Computed values

Calculations on a surface Al atom (bonded to H and 3 O; 0.6 Å above the adsorbate-free surface's top heavy atom) beside reacted AlHMe2 (split into CH3Al (on O), H (on Al) and CH3 (on Al)) on clean α-Al₂O₃(0001) surface (coverage 0.73 per nm²) with HSE06 ΔSCF on r2SCAN+rVV10 geometries (remark: its lab check passed, but had no case like this; its calibration, in a metal, may not carry over; other products may be lower) yield a core-level Al 2p3/2 binding energy (from the vacuum level of the adsorbate-free surface, calibrated to one measured line) of 77.75 eV. With PBEsol ΔSCF on r2SCAN+rVV10 geometries, we obtain for a surface Al atom (bonded to 6 Al, and to Cl and Mo of the adsorbate; 0.4 Å above the adsorbate-free surface's top heavy atom) beside intact adsorbed MoO2Cl2 on bare Al(111) (coverage 0.91 per nm²) (remark: its lab check passed, but had no case like this; partly dissociated, with a bond stretched by over 18%; at best metastable, as a reacted form is lower) a core-level Al 2p3/2 binding energy (from the Fermi level, calibrated to one measured line) of 73.12 eV and a core-level Al 2p3/2 binding-energy shift (relative to the substrate's own line) of 0.48 eV. Calculations on a surface Al atom (bonded to 6 Ru and 2 Al, and to N and Si of the adsorbate; 0.2 Å above the adsorbate-free surface's top heavy atom) beside reacted SiH3(NMe2) (split into C2H7NSi (on Al and Ru) and 2 × H (on Ru)) on clean RuAl(110) surface (coverage 1.00 per nm²) with r2SCAN ΔSCF on r2SCAN+rVV10 geometries (remark: its lab check passed, but had no case like this; its calibration, in a metal, may not carry over; other products may be lower) yield a core-level Al 2p3/2 binding energy (from the Fermi level, calibrated to one measured line) of 72.26 eV. Calculations on a surface Al atom (bonded to 3 N, and to O of the adsorbate; 0.1 Å above the adsorbate-free surface's top heavy atom; one of 2 alike) beside reacted H2O2 (split into O2 (on Al) and 2 × H (on N)) on clean AlN(10-10) surface (coverage 1.08 per nm²) with PBEsol ΔSCF on r2SCAN+rVV10 geometries (remark: its lab check passed, but had no case like this; its calibration, in a metal, may not carry over; other products may be lower) yield a core-level Al 2p3/2 binding energy (from the vacuum level of the adsorbate-free surface, calibrated to one measured line) of 77.72 eV. With r2SCAN ΔSCF on r2SCAN+rVV10 geometries, we obtain for an Al atom (bonded to 3 C, and to 2 Ni and Al of the surface) of intact adsorbed AlEt3 on clean NiAl(110) surface (coverage 1.08 per nm²) (remark: its lab check passed, but had no case like this; its calibration, in a metal, may not carry over) a core-level Al 2p3/2 binding energy (from the Fermi level, calibrated to one measured line) of 72.28 eV. With HSE06 ΔSCF on r2SCAN+rVV10 geometries, we obtain for an Al atom (in CH3Al; bonded to C, and to 2 O of the surface) of the adsorbed product of the step O-H* + O-AlMe2* → (O)2AlMe* + CH4 (earlier: AlMe3 monomer binds at O-H and loses Me as CH4) on amorphous SiO₂ with 4.1 OH groups/nm² (coverage 0.69 per nm²) (remark: its lab check passed, but had no case like this; one small patch, and a learned potential made the glass; the surface is metastable, as it has a lower form; its calibration, in a metal, may not carry over; the product may have lower forms) a core-level Al 2p3/2 binding energy (from the vacuum level of the adsorbate-free surface, calibrated to one measured line) of 80.77 eV.